First-principles data

According to r2SCAN ΔSCF on r2SCAN+rVV10 geometries, a surface Ru atom (bonded to H, O and 9 Ru, and to Si of the adsorbate; 1.0 Å below the adsorbate-free surface's top heavy atom; one of 2 alike) beside reacted SiH3(NMe2) (split into C2H7NSi (on Ru) and 2 × H (on Ru)) on Ru(0001), with a quarter layer of O in hcp hollows (2×2) (coverage 0.99 per nm²) (remark: its lab check passed, but had no case like this; other products may be lower) has a core-level Ru 3d5/2 binding energy (from the Fermi level, calibrated to one measured line) of 279.96 eV, a core-level Ru 3d5/2 binding-energy shift (relative to the substrate's own line) of -0.04 eV, an initial-state part of the Ru 3d5/2 shift (relative to the substrate's own line) of -0.04 eV and a final-state (screening) part of the Ru 3d5/2 shift (relative to the substrate's own line) of 0.00 eV. According to RPBE ΔSCF on r2SCAN+rVV10 geometries, a surface Ru atom (bonded to 6 Al and 4 Ru, and to O of the adsorbate; 0.1 Å above the adsorbate-free surface's top heavy atom) beside intact adsorbed CO2 on bare RuAl(110) (coverage 1.00 per nm²) (remark: its lab check passed, but had no case like this; its calibration, in a metal, may not carry over) has a core-level Ru 3d5/2 binding energy (from the Fermi level, calibrated to one measured line) of 278.88 eV.